Calculated properties

Task: estimate the r²SCAN result for copper iron selenide (CuFeSe2) (P-4m2) (temperature: 300).
Answer: 4-phonon to total scattering rate ratio for heat-carrying modes (phonon BTE, r2SCAN, 300 K) 23.9 % and Λ50 at 300 K (phonon BTE, r2SCAN) 232.0 nm

Q: What does r²SCAN give for thallium molybdenum bromide (TlMoBr4) (P2_1/c) (temperature: 300)?
A: The 4-phonon to total scattering rate ratio for heat-carrying modes (phonon BTE, r2SCAN, 300 K) is 24.6 % and the Λ50 at 300 K (phonon BTE, r2SCAN) is 1.8 nm.

Task: estimate the r2SCAN+rVV10 result for GeIr2Te3 (P2_1) (temperature: 300).
Answer: 4-phonon to total scattering rate ratio for heat-carrying modes (phonon BTE, r2SCAN, 300 K) 2.7 % and Λ50 at 300 K (phonon BTE, r2SCAN) 91.2 nm

Task: estimate the r2SCAN+rVV10 result for ytterbium beryllium phosphide (YbBe2P2) (P-3m1) (temperature: 300, grain: 50).
Answer: 4-phonon to total scattering rate ratio for heat-carrying modes (phonon BTE, r2SCAN, 300 K) 5.5 %, Λ50 at 300 K (phonon BTE, r2SCAN) 109.0 nm and phonon thermal conductivity at 50 nm grain size normalized to the bulk value (r2SCAN with dispersion, 300 K) 41 %